Compound  Case  Functional  Remark  Se character at the bottom of the conduction band [%]  CBM spin splitting (minority − majority) [eV]
R3m-phase InGaZnO4 doped on the Ga site at Se/(Se + Ga) = 11.1 at.% (1.4×10²¹ Se atoms/cm³)  non-SOC calculation, crystal with distinct Ga and Zn layers, ordered array of charge-neutral dopants, local symmetry C_s, undoped lattice constants from r2SCAN  HSE06 on r²SCAN geometries  not checked against measurements; another form is close in energy, and other methods may prefer it  2.8  0.022